Computed values

Q: What does PBEsol+DMFT give for a neutral O vacancy (next to 1 Ga, 1 Mn and 1 Sb) in MnGa$_{2}$SbO$_{8}$ (space group Cmmm) (24-atom supercell)?
A: The largest persistent d-electron local moment in the paramagnet is 2.980 Bohr magnetons and the largest instantaneous d-shell magnetic moment is 3.174 Bohr magnetons.

Q: What does HSE06 hybrid DFT give for AgCu$_{4}$Al$_{3}$ (11-20) (space group P3m1) (4.1 Å slab) (remark: doubtful: it includes the strain energy of another functional's geometry)?
A: The surface energy is 1.17 J m-2.

Task: estimate the r2SCAN+D3(BJ) result for a neutral S vacancy (site 1 of 8) in Hf$_{2}$ZrTiS$_{8}$ (space group P3m1) (36-atom supercell).
Answer: mean outward NN displacement Δr around the defect 0.309 Å and maximum atomic displacement in the host lattice 0.323 Å

Q: What does r2SCAN meta-GGA give for the (100) surface of Co2N (space group Pnnm) (6.3 Å film) (remark: doubtful: the average over energy may be far from the value at the Fermi level itself, and can even change the other way)?
A: The density of states within about 0.2 eV of the Fermi energy is 0.943 states/eV per atom.